Computed values

r²SCAN gives orthorhombic ZrGeSi (Cmcm) a mean Bader basin volume (Zr) of 14.1 Å³, a mean Bader basin volume (Ge) of 19.2 Å³ and a mean Bader basin volume (Si) of 19.2 Å³.